Calculated properties

According to an optimally tuned hybrid (PBE-based), BaPbHf<sub>2</sub>S<sub>6</sub> (space group Pmn2<sub>1</sub>) has a tuned SR EXX fraction of 25.7 % and a mean-square spread of the Wannier orbital chosen for optimal tuning of 2.64 Å². According to an optimally tuned hybrid (PBE-based), Na<sub>4</sub>HgSb<sub>2</sub> (space group R-3m) has a tuned SR EXX fraction of 33.7 % and a mean-square spread of the Wannier orbital chosen for optimal tuning of 3.98 Å².